{"formula": "amorphous InZnO_x (In/Zn = 1/2)", "case": "In atom (bonded to 6 O; 3.24 Å from the defect) at interstitial H (charge -1; as a hydroxyl; nearest metals Zn at 2.4 Å, In at 2.5 Å, Zn at 2.6 Å, In at 2.7 Å and Zn at 2.7 Å)", "xc": "r²SCAN", "remark": "not checked against measurements; a learned potential made the glass; it may ionize in a larger cell; metals trap two of the electrons, and in HSE06 such forms are almost never as stable as charge +1; without the cell's charged background, about 0.2 eV higher per unit of positive charge; with the core hole its sign may differ", "ΔE_B(In 1s, initial state) with respect to the pristine-film In average [eV]": 0.21, "ΔE_B(In 1s, initial state) with respect to the same site in the defect-free cell [eV]": 0.05}
{"formula": "amorphous In-Ga oxide (In:Ga = 1:2)", "case": "In atom (bonded to 5 O; 2.89 Å from the defect) at an O vacancy holding one H (charge -1; as H on metal; the missing O was bonded to 1 In and 2 Ga; nearest metals Ga at 1.7 Å, Ga at 1.9 Å, In at 2.2 Å, In at 3.2 Å and Ga at 3.5 Å)", "xc": "r²SCAN", "remark": "not checked against measurements; a learned potential made the glass; the structure isn't a minimum in HSE06; metals trap two of the electrons, and in HSE06 such forms are almost never as stable as charge +1; without the cell's charged background, about 0.2 eV higher per unit of positive charge; with the core hole its sign may differ", "ΔE_B(In 1s, initial state) with respect to the pristine-film In average [eV]": 0.27, "ΔE_B(In 1s, initial state) with respect to the same site in the defect-free cell [eV]": -0.01}
{"formula": "amorphous indium gallium zinc oxide with an atomic ratio of In:Ga:Zn = 2:3:1", "case": "In atom (neighbours O at 2.04, 2.07, 2.11 and 2.21 Å; H at 1.85 Å; nearest metal Ga at 3.16 Å; 1.85 Å from the defect) at an O vacancy holding two H (charge 0; as two H on metals; the missing O was bonded to 1 In and 2 Ga; nearest metals Ga at 2.0 Å, In at 2.1 Å, Ga at 2.5 Å, In at 3.0 Å and Ga at 3.4 Å)", "xc": "r²SCAN", "remark": "not checked against measurements; a learned potential made the glass; with the core hole its sign may differ", "ΔE_B(In 1s, initial state) with respect to the pristine-film In average [eV]": -0.09, "ΔE_B(In 1s, initial state) with respect to the same site in the defect-free cell [eV]": -0.31}
{"formula": "amorphous indium gallium zinc oxide with an atomic ratio of In:Ga:Zn = 3:2:1", "case": "In atom (bonded to 5 O; 3.52 Å from the defect) at interstitial H (charge +1; as a hydroxyl; nearest metals In at 2.5 Å, In at 2.5 Å, In at 2.6 Å, In at 3.1 Å and Ga at 3.3 Å)", "xc": "r²SCAN", "remark": "not checked against measurements; a learned potential made the glass; without the cell's charged background, about 0.2 eV higher per unit of positive charge; with the core hole its sign may differ", "ΔE_B(In 1s, initial state) with respect to the pristine-film In average [eV]": 0.46, "ΔE_B(In 1s, initial state) with respect to the same site in the defect-free cell [eV]": 0.01}